HgP2 (mercury phosphide) (space group P63/mmc), conduction electrons; r²SCAN+SOC (remark: The undoped crystal's own electrons and holes change the coefficient by 10 μV/K or more up to 10¹⁹ per cm³ at 600 K and up to 10¹⁹ at 900 K, and the second set's often at heavier doping and lower temperature too. Those values hang on the gap, and on giving electrons and holes the same relaxation time. r2SCAN usually makes a gap too narrow. HSE06 gives these bands a gap of 0.27 eV); maximum PF/τ at 300 K: 29 ×10¹⁰ W/(m K² s); maximum PF/τ at 600 K: 76 ×10¹⁰ W/(m K² s); maximum PF/τ at 900 K: 130 ×10¹⁰ W/(m K² s)
farringtonite (Mg3(PO4)2), conduction electrons; r²SCAN+SOC; maximum PF/τ at 300 K: 3.0 ×10¹⁰ W/(m K² s); maximum PF/τ at 600 K: 8.3 ×10¹⁰ W/(m K² s); maximum PF/τ at 900 K: 15 ×10¹⁰ W/(m K² s)
SbTeSe (space group C2/m), electrons; r²SCAN+SOC (remark: The undoped crystal's own electrons and holes change the coefficient by 10 μV/K or more up to 10¹⁹ per cm³ at 300 K, up to 10²⁰ at 600 K and up to 10²⁰ at 900 K, and the second set's often at heavier doping and lower temperature too. Those values, of which some even have their sign reversed, hang on the overlap, and on giving electrons and holes the same relaxation time. r2SCAN can close a real gap. HSE06 gives these bands a gap of 0.21 eV); peak thermoelectric power factor per relaxation time at 600 K for a thermopower magnitude of 100 μV/K or more: 33 ×10¹⁰ W/(m K² s)
Na2LiAlP2 (sodium lithium aluminum phosphide) (space group Cmce), conduction electrons; HSE06+SOC; maximum PF/τ at 300 K: 12 ×10¹⁰ W/(m K² s); maximum PF/τ at 600 K: 25 ×10¹⁰ W/(m K² s); maximum PF/τ at 900 K: 40 ×10¹⁰ W/(m K² s)